optB88-vdW predicts that AlGaPoS4 (I-4) has an incompressibility of 28 GPa.
r2SCAN meta-GGA predicts that HfZrAu4Cu2Zn4 (C2/m) has a ΔHf of -0.3 eV/atom.
r2SCAN meta-GGA gives the Ta-Rh compound TaRh (P4/mmm) (on the lattice of TaPt) a density of electronic states g(E) within roughly 0.2 eV on either side of the Fermi level of 0.797 states/eV per atom and an average Fermi velocity of 6.453 10⁵ m/s.
PET-OMat-S (machine-learned potential) predicts that the Ti-Rh compound Ti2Rh (Fd-3m) (remark: without LO-TO splitting) has an ω_max(Γ) of 435 cm-1.